Calculated properties

* ZnGaInO4 (P2/m), F-for-O substitution complexed with a Li-for-Zn substitution, Ga and Zn ordered in rows, charge 0, on the O site with 1 Zn at 1.98 Å and 3 In at 2.15 to 2.17 Å, atom: O with 2 Ga at 1.87 Å, 1 Li at 1.97 Å and 1 Zn at 2.28 Å, 2.0 Å from the defect: HSE06 ΔSCF on r²SCAN geometries (remark: such values missed their lab check) O 1s BE shift referenced to the same crystallographic site in the pristine host -0.50 eV, O 1s core-level binding energy shift relative to the average over O sites in the perfect crystal -0.23 eV
* low-cristobalite SiO2 (101) facet terminated by single silanols at 4.9/nm², O atom (in C4H10AlO4; bonded to 2 O) of the adsorbed product of the step O-AlMe(OiPr)* + O3 → O-AlMe(OCMe2-OOOH)* (earlier: AlMe2(OiPr) monomer binds at O-H and loses Me as CH4), coverage 0.61 per nm²: r²SCAN ΔSCF on r²SCAN+rVV10 geometries (remark: not checked against measurements; the product may have lower forms; less sure, as electrons probably drifted into a level that the hole pulls down) core-level O 1s binding-energy shift (relative to O bonded to 2 O in gaseous O3) -7.01 eV, final-state (screening) part of the O 1s shift (relative to O bonded to 2 O in gaseous O3) -2.06 eV
* non-crystalline In–Ga–Zn oxide with [In]:[Ga]:[Zn] = 5:1:3, O atom (neighbours Zn at 1.88 Å (which has 4 O), Zn at 1.91 Å (4 O), In at 2.07 Å (5 O); 3.73 Å from the defect) at an O vacancy (charge 0; the missing O was bonded to 3 In; nearest metals In at 2.0 Å, Zn at 2.2 Å, In at 2.4 Å, In at 2.5 Å and In at 2.9 Å): r²SCAN ΔSCF (remark: not checked against measurements; a learned potential made the glass; the structure isn't a minimum in HSE06; it may ionize in a larger cell) oxygen 1s core-level binding energy minus its mean value in the film without defects -1.00 eV